DFT results

## PdCoO2/AlGaN2 (0001) interface
r²SCAN with HSE06 band edges results
remark: this method failed its lab check
electron barrier: 1.62 eV
hole barrier: 2.56 eV

## RuAl (110)/wurtzite-structured GaN (10−10) stack
r²SCAN+rVV10 with HSE06 band edges results
electron barrier: 1.45 eV